## HfGeO4 in Cmmm
DFT (PBEsol) results
directionally averaged hole effective mass (harmonic mean): 1.715 m_0

## tetragonal Sr2ZrSnO6 in I4/m
r2SCAN meta-GGA results
remark: doubtful
directionally averaged hole effective mass (harmonic mean): 2.287 m_0

## orthorhombic SnSi3O8 in Fmm2, pressurized to 1 GPa
WC results
remark: doubtful
directionally averaged hole effective mass (harmonic mean): 1.855 m_0

## orthorhombic Be2SnSiN4 in Ama2
DFT-LDA results
directionally averaged hole effective mass (harmonic mean): 0.672 m_0
energy relative to the ordered I-4 structure: 77.26 meV per atom

## monoclinic W2S3Se in Cm, pressurized to 3 GPa
PBE+D3(BJ) results
directionally averaged hole effective mass (harmonic mean): 0.587 m_0

## rhombohedral Ga3Al2P5 in R3m, lattice parameters set to Ga3Al2As5 values
DFT (PBEsol) results
directionally averaged hole effective mass (harmonic mean): 0.202 m_0

## Bi6Se2Te7 in C2/m
DFT-LDA results
directionally averaged hole effective mass (harmonic mean): 0.173 m_0

## trigonal CdZnTe2 in P3m1, uniaxial [11-20] strain of -2%
r2SCAN meta-GGA results
directionally averaged hole effective mass (harmonic mean): 0.255 m_0

## cubic CsTlCl3 in Fm-3m, uniaxial strain ∥ [110]: +2%, transverse dimensions constant
r2SCAN meta-GGA results
directionally averaged hole effective mass (harmonic mean): 0.595 m_0
elastic strain energy: 0.825 meV per atom
longitudinal stress in uniaxial tension (+) or compression (−): 0.528 GPa

## Pd3Nb2Se8 in Pbam
DFT (PBEsol) results
remark: doubtful
directionally averaged hole effective mass (harmonic mean): 0.827 m_0

## 4H-SiC, (10-10) plane strained biaxially by -1%
DFT (PBEsol) results
directionally averaged hole effective mass (harmonic mean): 0.635 m_0
elastic strain energy: 4.092 meV per atom
mean biaxial stress (tension positive): -5.663 GPa
measured: unstrained SiC (4H, P63mc): hole mass 1 m_e (density-of-states)

## NaYbTe2 in R-3m
mBJ+SOC results
remark: 4f levels left out
directionally averaged hole effective mass (harmonic mean): 0.348 m_0